[r²SCAN ΔSCF on r²SCAN+rVV10 geometries] clean Ti(0001) surface, N atom (in C4H10NSi; bonded to 2 C and Si) of reacted SiMe2(NMe2)2 (split into C4H10NSi (on Ti), 2 × H (on Ti) and C2H6N (on Ti)), coverage 0.84 per nm² (remark: not checked against measurements; other products may be lower): initial-state part of the N 1s shift (relative to N bonded to 2 C and Si in gaseous SiMe2(NMe2)2, after adding the adsorbate-free surface's work function) = 1.80 eV
[PBEsol on HSE06 geometries] monoclinic ZrO2 (P21/c), Sc on Zr's site next to Ta on Zr's site, charge +1, spin 1/2, about C1 symmetry, nucleus: O with 1 Sc at 2.14 Å and 2 Zr at 2.20 to 2.26 Å, with the most spin: ¹⁷O isotropic hyperfine coupling constant = -17.7 MHz, anisotropic part b of the ¹⁷O hyperfine interaction (A∥ = a_iso + 2b) = -75.2 MHz, C_Q(¹⁷O) = -8.35 MHz, Voronoi spin population of the atom = 0.521 electrons
[harmonic transition-state theory on optB88-vdW//rev-vdW-DF2] elementary step SiH2Cl2* → SiH2Cl* + Cl* on the Co/Si-terminated CoSi(100) surface precovered by 2.6 acac nm⁻², 1.56 nm² cell, acac: acetylacetonate (remark: the same calculation in rev-vdW-DF2 missed its lab check on clean surfaces' barriers; it may split as it lands; the barrier may be too low, as DFT didn't follow the whole path): log10(k_f/s⁻¹) at 200 °C = 0.2, log10(k_f/s⁻¹) at 300 °C = 2.2, log10(k_f/s⁻¹) at 400 °C = 3.6
[r²SCAN+rVV10 on rev-vdW-DF2 geometries] bare Au(111) surface, ordered monolayer of the amine C8H19N (R-NH2 → RNH2*, R = octyl), 5.49 molecules per nm², 2 per cell (remark: this kind of calculation missed its lab check; such changes were mostly too negative; without the herringbone reconstruction; not every molecule is bonded to the surface): work function difference (coated minus uncoated) = -2.11 eV
[ωB97M-V/SMD//B3LYP-D4] aqueous cleavage of the Ge-H bond of Ge(GeH3)3-H (a cluster model of germanium) by F⁻ with NH4⁺, 3 further explicit waters, etchant at 1 mol/L, its parts already together, direct path with no adduct (remark: this method missed its lab check; the change with temperature is unreliable; ωB97M-V's barriers for Ge and SiGe are far above those from measured etch rates): Gibbs free energy barrier at 80 °C (largest rise from the reactants or any preceding minimum) = 159.5 kJ/mol, base-10 logarithm of the per-bond Eyring rate in s⁻¹ at 80 °C and a pre-associated etchant concentration of 1 mol L⁻¹ = -10.7
[DD-PBE0 on HSE06 geometries] wurtzite aluminum nitride, Ge_{Al}–Zr_{Al} pair, charge +1, spin 1/2, about Cs symmetry, nucleus: Al with 4 N at 1.87 to 1.93 Å, 3.0 Å from the atom with the most spin (remark: this charge is never the stable one; the isotropic part lacks core polarization): ²⁷Al isotropic hyperfine coupling constant = 21.1 MHz, ²⁷Al anisotropic hyperfine constant b (A∥ = a + 2b) = 0.38 MHz
[LAK on r²SCAN geometries] indium zinc oxide (amorphous, 1 In per 3 Zn), Zn atom (bonded to 4 O at 1.92 to 2.00 Å), defect-free, quenched sample 6 (remark: such values missed their lab check; a learned potential made the glass): nuclear quadrupole coupling constant C_Q of ⁶⁷Zn = -16.3 MHz
[HSE] orthorhombic PZO, Ru_{Zr} (remark: less sure for a partly filled d or f shell; a charge may not be stable; the host's gap is unsure): trap level E_t − E_v (+3/+2) = 0.05 eV, trap depth E_c − E_t (+3/+2) = 3.87 eV, trap level E_t − E_v (+2/+1) = 0.28 eV, trap depth E_c − E_t (+2/+1) = 3.64 eV
[harmonic transition-state theory on rev-vdW-DF2] formation of COOH* and H* from HCOOH* on the Rh(111) slab with Cp preadsorbed at a surface density of 1.9 nm⁻², 1.57 nm² cell (remark: this method missed its lab check on clean surfaces' barriers; any barrier to entering the layer is left out): log10(s_r) at 300 °C, with s_r the reactive sticking coefficient without blocking by the layer = -1.4
[HSE] a Si vacancy near the interface of SiO2 on relaxed Si0.5Ge0.5(001), 1.8 Å into the Si0.5Ge0.5 from interface 2, at a site bonded to 1 Ge + 1 O + 2 Si (remark: one site in one model; one charge is only metastable; the defect moves or rebonds away from this site; includes a wider rearrangement of the stack; this method missed its lab check): E_t − E_v (+2/+1), Si0.5Ge0.5 = -0.31 eV, trap level (+2/+1) below E_C of Si0.5Ge0.5 = 1.24 eV, ε(+2/+1) − E_VBM, a-SiO2 = 3.94 eV, trap depth below the conduction band of amorphous SiO2, +2/+1 transition = 3.53 eV
[r²SCAN on HSE06 geometries] monoclinic hafnia (No. 14), Te_{O}, charge -1, spin 1/2, on the O site with 3 Hf at a mean 2.08 Å, about C1 symmetry, nucleus: Hf with 7 O at 2.05 to 2.24 Å, 3.45 Å from the atom with the most spin: Voronoi spin population of the atom = 0.013 electrons
[r²SCAN ΔSCF on HSE06 geometries] a-Al2O3 on a-InGaZn4O7, O atom (bonded to 2 Al at 1.81 to 1.92 Å and 2 Zn at 1.98 to 2.17 Å; 3.4 Å from the defect's centre; at the interface) at N on O's site with added H (charge 0; 1.7 Å into the amorphous InGaZn4O7 from the interface) in a stack (remark: atoms' shifts narrowly missed their lab check; one small model of the interface): O 1s binding energy shift with respect to the same atom without the defect = 0.10 eV
[ωB97M(2) with measured sublimation enthalpies and rev-vdW-DF2's formation energy of the solid] reaction Cu(P(CH3)3)(acac)(g) + 3 Al(C2H5)3(g) → CuAl2(s) + Al(C2H5)2(acac)(g) + P(CH3)3(g) + 7/2 C2H4(g) + 7/2 C2H6(g), acac: acetylacetonate (remark: the same calculation in ωB97M-V missed its lab check): ΔH_298K for the reaction = -1.96 eV
[r²SCAN with HSE06 band edges] GaAl3P4 (No. 215), Si_{i}, an ordered alloy, in the growth that favours it most, with chemical potentials relative to the elements of 0 eV for Si (remark: a lower state may be missing; an unsure finite-size correction; not checked against measurements): formation energy at the VBM for charge state +3 = 1.20 eV
[transition-state theory on RPBE//r²SCAN+rVV10] Si(100)-2×1 fully terminated by H–Si–Si–H dimers, reaction Si-H* + InCp → Si-In* + CpH (ligand exchange on a hydrogen-ended surface), 1.18 nm² cell (remark: not checked against measurements): log10 of the reaction rate per free site (s⁻¹) from the gas phase at 1 Torr and 100 °C = -19.8, log10 of the reaction rate per free site (s⁻¹) from the gas phase at 1 Torr and 200 °C = -15.1, log10 of the reaction rate per free site (s⁻¹) from the gas phase at 1 Torr and 300 °C = -12.1, log10 of the reaction rate per free site (s⁻¹) from the gas phase at 1 Torr and 400 °C = -9.9
[r²SCAN+rVV10] initially bare GaN(10-10), after adsorbing 3.0 HBr per nm², 0.99 nm² cell (remark: from a provisional projection): average ICOHP of the H-N bonds for added H coordinated to 1 N = -8.61 eV, average H–N ICOBI of added H atoms coordinated to 1 N = 0.84
[r²SCAN] 4H-silicon carbide (No. 186), S_{C}–C_{i} pair, on the hexagonal site of C, net spin 0 μB at charge +2 and 1 μB at charge +1 (remark: it has rearranged away from the named sites; the pair isn't bound at some charges; the carrier changes its orbital on the way; such barriers missed their lab check, and real ones can be far lower): classical hole-capture energy barrier from the crossing of the configuration-coordinate curves, initial charge +1 = 0.00 eV
[DD-RSH-CAM] YAl3N4 (No. 8), Mn_{Al}, an ordered alloy, on the 2a site with 4 N neighbours at a mean 1.95 Å (remark: this method missed its lab check): highest thermodynamically stable charge state = 3 e, lower end of the stable charge-state range = -1 e
[r²SCAN] initially bare W(110), then modified (added O: 4.7 per nm²), recoil ejection of WO2 from the surface, kick along the outward normal to the group WO2 as a whole with ligands that it shared with its neighbours, which has 10 W-W and 4 O-W bonds to the surface and whose W lies 1.15 Å below the highest atom, 0.85 nm² cell at 0 K: mean W-W bond length between it and the surface before the kick = 2.91 angstrom, mean d_O-W to the surface prior to the kick = 2.04 angstrom, average intra-group W-O bond length before the kick = 2.09 angstrom, total Bader charge of the group before recoil = -1.58 e, Bader charge on the kicked W atom before the kick = 0.52 e, average net atomic charge (Bader) per W atom bonded to it before the recoil is applied = 0.21 e
[ωB97M-V//ωB97X-D3(BJ)] gas-phase dissociative electron attachment e⁻ + Co(NH2)(iPr-amd) → Co(NH2)⁻ + iPr-amd, iPr-amd: N,N'-diisopropylacetamidinato (remark: not checked against measurements): thermochemical onset at 0 K = 3.08 eV
[HISS] sphalerite (zinc sulphide), Ti_{Zn}, net spin 1 μB at charge +1 and 2 μB at charge 0 (remark: such values missed their lab check): reorganization energy in charge state +1, from the optimized geometry of charge state 0 = 0.45 eV, Huang-Rhys parameter for charge state +1, from the relaxed geometry of charge state 0 = 13, effective mode energy in charge state +1, one-dimensional +1/0 configuration coordinate = 32 meV, reorganization energy in charge state 0, from the optimized geometry of charge state +1 = 0.44 eV, Huang-Rhys parameter for charge state 0, from the relaxed geometry of charge state +1 = 13, effective mode energy in charge state 0, one-dimensional +1/0 configuration coordinate = 32 meV
[GGA-PBEsol] clean Ru(0001) surface, band of the bend of SiH bonded to three Ru (2 modes per cell) at the reacting site after the step SiH3* → SiH2* + H* (earlier: SiH4 dissociates at its bond to H), 1.0 nm² cell (remark: such values missed their lab check in r2SCAN+rVV10; other bonds also changed, which the equation doesn't show; the product may have lower forms): intensity-weighted centroid of the harmonic frequencies = 482 cm⁻¹
[r²SCAN+rVV10//rev-vdW-DF2] CH3CH(CH3)OH* dissociation to CH3CH(CH2)OH* + H* on CH2CHCHCH2/Mo(110) with 1.8 CH2CHCHCH2 species/nm², 1.12 nm² cell (remark: the same calculation in rev-vdW-DF2 missed its lab check on clean surfaces' barriers; the layer has a lower arrangement that the search missed; any barrier to entering the layer is left out): TS energy vs. gas-phase reactant = -0.32 eV
[LAK on r²SCAN geometries] amorphous 2:1:3 indium-gallium-zinc oxide, Zn atom (neighbours O at 1.85, 1.87 and 2.10 Å; nearest metal Zn at 2.64 Å; 2.03 Å from the defect) at an O vacancy with one H 3.5 Å away (charge 0; as H on metal; the missing O was bonded to 1 Ga and 3 Zn; the metals nearest to the vacant site are Zn at 1.6 Å, Zn at 2.0 Å, Zn at 2.0 Å, Zn at 2.2 Å and Zn at 3.2 Å) (remark: a learned potential made the glass; this form is never the stable one in HSE06): s-like net spin within the atom's PAW radius = 0.008 electrons, n_p↑ − n_p↓ within the atomic PAW sphere = 0.024 electrons, spin-up minus spin-down d occupation in the atom's PAW sphere = 0.019 electrons
[GGA-PBEsol] Y adatom on Hf(0001) (remark: the same calculation in r2SCAN+rVV10 missed its lab check on barriers): activation energy for adatom hopping along the easiest direction = 0.072 eV
[CCSD(T)//ωB97X-D3(BJ)] gas-phase formation of TiBrI3 and HBr from TiBr2I2 and HI by protonolysis (remark: the same calculation in ωB97M-V missed its lab check on activation energies; its basis overbinds saddles with such heavy atoms, so the barrier is probably too low): enthalpy of the singlet transition state relative to the separated reactants at 298 K = 61.0 kJ/mol
[r²SCAN] zircon-type ZrSiO4, La_{Zr}, charge -1, atom: Zr with 8 O at 2.12 to 2.39 Å, 3.7 Å from the defect: ground-state Bader charge of Zr = 2.75 e, Δq_Bader(Zr) relative to the pristine bulk = 0.00 e
[LAK on r²SCAN geometries] amorphous 2:3:1 indium-gallium-zinc oxide, Ga atom (bonded to 4 O; 3.10 Å from the defect) at interstitial H (charge -1; as H on metal; nearest metals Ga at 1.6 Å, In at 2.0 Å, Zn at 3.0 Å, Ga at 3.1 Å and In at 3.5 Å) (remark: such values missed their lab check; a learned potential made the glass; usually not the lowest form at this charge; includes a lasting rearrangement of the glass): C_Q (e²qQ/h) of ⁷¹Ga = 11.2 MHz
[r²SCAN+rVV10 with PBEsol's Born charges and ε∞] rutile-phase TiO2 containing 1 Pb in place of Ti and 2 F in place of O per 16 formula units, lowest arrangement found, stress-free, space group C2, the ideal rutile cell's axes a ≤ b, single domain at 0 K and fixed strain (remark: this method missed its lab check; the rutile cell can't hold a distortion that may lower it; the cell is polar, so this may be a frozen ferroelectric's response; undoped rutile TiO2 comes out much too soft): lowest principal value of the static dielectric constant κ = 77.2, median eigenvalue of the static permittivity tensor ε_s = 197, largest eigenvalue of the static dielectric tensor = 247
[rev-vdW-DF2//r²SCAN+rVV10] (2×1) Si0.5Ge0.5(100) with one fluorine atom chemisorbed on each atom of the surface dimers, etch step (*Si)SiF3 + *Ge-F → *Si-*Ge + SiF4(g), where the two that stay were already bonded before the step (SiF4 leaving, with a neighbour's F; once the site has reacted with 2 F2), at the Si that starts bonded to F at 1.56, F at 1.58, F at 1.60 and Si at 2.33 Å, whose 2.33 Å bond breaks, 1.22 nm² cell (remark: r2SCAN+rVV10 missed its lab check on barriers; may include the relief of strain in an etched pit; one random arrangement of the alloy): reverse barrier from the adsorbed products = 0.92 eV
[GGA-PBEsol] α-cristobalite SiO2(101) surface with 4.9 single silanol groups per nm², band of the skeletal bend at CH bonded to two C and Mg (mixed with the bend of CH bonded to two C and Mg; the higher in wavenumber of 2 such; 2 modes per cell) at the reacting site after the step O-SiMe3* + MgCp2 → O-Mg(C5H5)* + Si(C5H5)Me3 (earlier: SiMe3(NMe2) binds at O-H and loses NMe2 as HNMe2), 1.6 nm² cell (remark: not checked against measurements; the product may have lower forms): IR intensity per cell with the field normal to the surface = 4.1 km/mol
[r²SCAN+rVV10] amorphous Si42C10O64 cell representing H-free SiOC with 9 at.% C, reaction Si-O + CH3OH → Si-OCH3 + H-O of one molecule with one Si-O bond, at one 1.67 Å bond picked as typical, with the attacked Si bonded to 3 O and 1 C, and the leaving O to 2 Si at an angle of 131° to the bond (remark: this method missed its lab check on reaction energies; the glass is a bond-switching model): ΔE_r with respect to the isolated gas molecule and the empty glass host (exothermic if < 0) = 0.43 eV